{"compound": "otherwise H-terminated Si(001)-(2×1) with rebonded SB steps", "system": "reaction AsH2C(CH3)3(g) → AsHC(CH3)3* + H* (dissociative adsorption) at the two atoms of the upper terrace's last dimer (bare Si and bare Si), slab model with a 4.73 nm² lateral cell", "method": "RPBE//r2SCAN+rVV10", "remark": "not checked against measurements", "adsorption energy prior to reaction, negative for binding [eV]": -0.39, "overall reaction energy, from the separated reactants to the product [eV]": -1.64}
{"compound": "SiO2 (amorphous, OH surface density 4.1/nm²)", "system": "etch step (*O)2SiF2 + CH3F(g) → (*O)SiF3 + *OCH3 (CH3F breaking the Si-O back bond; once the site has reacted with 1 HF), at the Si atom initially bonded to two F (1.57, 1.58 Å) and two O (1.60, 1.61 Å), 1.61 Å bond cleaved, 1.45 nm² surface cell", "method": "HSE06-D3(BJ)//r2SCAN+rVV10 with a ωB97M-V cluster correction", "remark": "not checked against measurements; one patch of a glass that a learned potential made; one site of one small amorphous model; the surface is metastable, as it has a lower form", "pre-reaction adsorption energy (negative = favorable) [eV]": -0.37, "energy of the product state with respect to the non-interacting reactants [eV]": -0.43}